compound	symmetry	system	functional	remark	result
tetragonal SrTiO3	-	hole transport	HSE06 + spin-orbit coupling	-	Seebeck coefficient at 300 K (doping 1e+18 per cm³) 708 μV/K; Seebeck coefficient at 300 K (doping 1e+19 per cm³) 510 μV/K; Seebeck coefficient at 300 K (doping 1e+20 per cm³) 316 μV/K; Seebeck coefficient at 300 K (doping 1e+21 per cm³) 146 μV/K
LiDyS2	R-3m	electrons	HSE06	-	Seebeck coefficient at 300 K (doping 1e+18 per cm³) -508 μV/K; Seebeck coefficient at 300 K (doping 1e+19 per cm³) -312 μV/K; Seebeck coefficient at 300 K (doping 1e+20 per cm³) -134 μV/K; Seebeck coefficient at 300 K (doping 1e+21 per cm³) -35 μV/K
In4 Ir1 Sr1	Pmma, No. 51	CB electrons	r²SCAN + spin-orbit coupling	The undoped crystal's own electrons and holes change the coefficient by 10 μV/K or more up to 10²¹ per cm³ at 300 K, up to 10²¹ at 600 K and up to 10²¹ at 900 K, and the second set's often at heavier doping and lower temperature too. Those values, of which some even have their sign reversed, hang on the overlap, and on giving electrons and holes the same relaxation time. HSE06 gives these bands no gap	Seebeck coefficient at 300 K (doping 1e+18 per cm³) 1 μV/K; Seebeck coefficient at 300 K (doping 1e+19 per cm³) 1 μV/K; Seebeck coefficient at 300 K (doping 1e+20 per cm³) 2 μV/K; Seebeck coefficient at 300 K (doping 1e+21 per cm³) 4 μV/K
UO3	Pm-3m	holes	r²SCAN + spin-orbit coupling	The undoped crystal's own electrons and holes change the coefficient by 10 μV/K or more up to 10¹⁸ per cm³ at 900 K, and the second set's often at heavier doping and lower temperature too. Those values hang on the gap, and on giving electrons and holes the same relaxation time. r2SCAN usually makes a gap too narrow. HSE06 gives these bands a gap of 2.39 eV	Seebeck coefficient at 300 K (doping 1e+18 per cm³) 519 μV/K; Seebeck coefficient at 300 K (doping 1e+19 per cm³) 323 μV/K; Seebeck coefficient at 300 K (doping 1e+20 per cm³) 144 μV/K; Seebeck coefficient at 300 K (doping 1e+21 per cm³) 38 μV/K
Bi3 Cl1 O4	C2/c, No. 15	hole transport	r²SCAN + spin-orbit coupling	-	Seebeck coefficient at 300 K (doping 1e+18 per cm³) 686 μV/K; Seebeck coefficient at 300 K (doping 1e+19 per cm³) 488 μV/K; Seebeck coefficient at 300 K (doping 1e+20 per cm³) 291 μV/K; Seebeck coefficient at 300 K (doping 1e+21 per cm³) 111 μV/K
I1 Nb1 O2	Pnma, No. 62	CB electrons	HSE06 + spin-orbit coupling	-	Seebeck coefficient at 300 K (doping 1e+18 per cm³) -496 μV/K; Seebeck coefficient at 300 K (doping 1e+19 per cm³) -302 μV/K; Seebeck coefficient at 300 K (doping 1e+20 per cm³) -130 μV/K; Seebeck coefficient at 300 K (doping 1e+21 per cm³) -78 μV/K
cubic pyrochlore Bi2Ti2O7	-	CB electrons	r²SCAN + spin-orbit coupling	-	Seebeck coefficient at 300 K (doping 1e+18 per cm³) -659 μV/K; Seebeck coefficient at 300 K (doping 1e+19 per cm³) -461 μV/K; Seebeck coefficient at 300 K (doping 1e+20 per cm³) -271 μV/K; Seebeck coefficient at 300 K (doping 1e+21 per cm³) -116 μV/K
double perovskite Ca3TeO6	-	CB electrons	r²SCAN + spin-orbit coupling	-	Seebeck coefficient at 300 K (doping 1e+18 per cm³) -429 μV/K; Seebeck coefficient at 300 K (doping 1e+19 per cm³) -239 μV/K; Seebeck coefficient at 300 K (doping 1e+20 per cm³) -102 μV/K; Seebeck coefficient at 300 K (doping 1e+21 per cm³) -45 μV/K
Li2 O4 U1	Pnma, No. 62	hole transport	HSE06 + spin-orbit coupling	The holes are so heavy that they may hop rather than move in bands, which the calculation assumes	Seebeck coefficient at 300 K (doping 1e+18 per cm³) 738 μV/K; Seebeck coefficient at 300 K (doping 1e+19 per cm³) 540 μV/K; Seebeck coefficient at 300 K (doping 1e+20 per cm³) 341 μV/K; Seebeck coefficient at 300 K (doping 1e+21 per cm³) 145 μV/K
orthorhombic LaInO3	Pnma, No. 62	CB electrons	HSE06 + spin-orbit coupling	-	Seebeck coefficient at 300 K (doping 1e+18 per cm³) -386 μV/K; Seebeck coefficient at 300 K (doping 1e+19 per cm³) -197 μV/K; Seebeck coefficient at 300 K (doping 1e+20 per cm³) -61 μV/K
Ba3 O5 Si1	I4/mcm, No. 140	CB electrons	r²SCAN + spin-orbit coupling	-	Seebeck coefficient at 300 K (doping 1e+18 per cm³) -662 μV/K; Seebeck coefficient at 300 K (doping 1e+19 per cm³) -464 μV/K; Seebeck coefficient at 300 K (doping 1e+20 per cm³) -272 μV/K; Seebeck coefficient at 300 K (doping 1e+21 per cm³) -97 μV/K
SrAu2GeSe4	I222	holes	r²SCAN + spin-orbit coupling	The undoped crystal's own electrons and holes change the coefficient by 10 μV/K or more up to 10¹⁸ per cm³ at 900 K, and the second set's often at heavier doping and lower temperature too. Those values hang on the gap, and on giving electrons and holes the same relaxation time. r2SCAN usually makes a gap too narrow. HSE06 gives these bands a gap of 1.11 eV	Seebeck coefficient at 300 K (doping 1e+18 per cm³) 439 μV/K; Seebeck coefficient at 300 K (doping 1e+19 per cm³) 244 μV/K; Seebeck coefficient at 300 K (doping 1e+20 per cm³) 83 μV/K; Seebeck coefficient at 300 K (doping 1e+21 per cm³) 15 μV/K
Ba1 Mg1 O8 Se2	R-3, No. 148	hole transport	r²SCAN + spin-orbit coupling	The holes are so heavy that they may hop rather than move in bands, which the calculation assumes	Seebeck coefficient at 300 K (doping 1e+18 per cm³) 752 μV/K; Seebeck coefficient at 300 K (doping 1e+19 per cm³) 554 μV/K; Seebeck coefficient at 300 K (doping 1e+20 per cm³) 358 μV/K; Seebeck coefficient at 300 K (doping 1e+21 per cm³) 177 μV/K
AuAsO4	C2/c	holes	r²SCAN + spin-orbit coupling	-	Seebeck coefficient at 300 K (doping 1e+18 per cm³) 713 μV/K; Seebeck coefficient at 300 K (doping 1e+19 per cm³) 515 μV/K; Seebeck coefficient at 300 K (doping 1e+20 per cm³) 323 μV/K; Seebeck coefficient at 300 K (doping 1e+21 per cm³) 162 μV/K
As1 B2 Ir5 Mg2	P4/mbm, No. 127	hole transport	r²SCAN + spin-orbit coupling	The undoped crystal's own electrons and holes change the coefficient by 10 μV/K or more up to 10²¹ per cm³ at 300 K, up to 10²¹ at 600 K and up to 10²¹ at 900 K, and the second set's often at heavier doping and lower temperature too. Those values, of which some even have their sign reversed, hang on the overlap, and on giving electrons and holes the same relaxation time. r2SCAN can close a real gap	Seebeck coefficient at 300 K (doping 1e+18 per cm³) -3 μV/K; Seebeck coefficient at 300 K (doping 1e+19 per cm³) -3 μV/K; Seebeck coefficient at 300 K (doping 1e+20 per cm³) -3 μV/K; Seebeck coefficient at 300 K (doping 1e+21 per cm³) -3 μV/K
defect chalcopyrite CdAl2S4	I-4, No. 82	CB electrons	r²SCAN + spin-orbit coupling	-	Seebeck coefficient at 300 K (doping 1e+18 per cm³) -336 μV/K; Seebeck coefficient at 300 K (doping 1e+19 per cm³) -154 μV/K; Seebeck coefficient at 300 K (doping 1e+20 per cm³) -43 μV/K